Computed values

1. LaPtSn (P31m), Sb substituting for Sn, 1 in 9: DFT-PBEsol substitution energy 0.3 eV